Simulation summary

AM05 predicts that NbMn$_2$Ga [Fm-3m] (ferromagnetic (111) planes stacked antiferromagnetically) has a net magnetization of 0.00 μ_B/atom.
vdW-DF2 predicts that NiCl$_3$ [R-3c] has a net magnetization of 0.25 μ_B/atom.
DFT-r2SCAN gives UFe4Al8 [I4/mmm, #139] (remark: doubtful: the cell isn't fully relaxed) a net magnetization of 0.34 μ_B/atom.
DFT-PBEsol predicts that Co$_3$PtNi$_2$ [I4$_1$/amd] (-1.2% biaxial strain parallel to (001)) has a net magnetization of 1.12 μ_B/atom.